Simulation summary

lithium tantalum sulfide LiTa2S6 (space group P-31m) by r2SCAN+D4 -> modulus of rigidity 17 GPa, tensile modulus 43 GPa
Ta2Os5GeB2 (space group P4/mbm) by r2SCAN meta-GGA -> incompressibility 333 GPa
calcium palladium oxide Ca5Pd7O12 (space group Pmma) by r2SCANh -> calculated smallest direct gap 0.78 eV, calculated SOC-corrected band gap 0.71 eV, ρ 6.63 g cm⁻³, energy relative to the most stable decomposition products 47 meV atom⁻¹
potassium scandium telluride K2Sc9Te10 (space group P-3m1) by r2SCAN+rVV10 -> formation enthalpy -1.3 eV atom⁻¹
thallium cadmium oxide Tl2CdO2 (space group R-3m) by DD-r2SCANH with spin-orbit coupling -> excess of the smallest direct bandgap over the fundamental bandgap at the DD-r2SCANH level 1.06 eV
MgPdTeO6 (space group P321) by r2SCAN meta-GGA -> net magnetic moment μ 0.0 Bohr magnetons per atom
Sc2Pt (space group Pnma), (201) surface by r2SCAN meta-GGA -> surface energy per unit area 1.4 J/m^2
tin tantalum oxide SnTa2O6 (space group P31m) by HSE06 hybrid DFT -> calculated smallest direct gap 3.47 eV
Sc3TiRh4BiTe3 (space group P-43m) by r2SCAN+rVV10 -> formation enthalpy -1.1 eV atom⁻¹
LiMgSb (space group P63mc), (10-10) surface, another cut by r2SCAN+rVV10 (remark: may be polar) -> surface energy per unit area 1.0 J/m^2
lithium mercury tin fluoride Li4HgSn3F18 (space group R-3), (01-12) facet by r2SCAN+rVV10 -> ionization energy 9.2 eV
cobalt nickel silicide Co7NiSi16 (space group Fm-3m), (110) facet, NM calculation by r2SCAN meta-GGA -> surface energy per unit area 1.9 J/m^2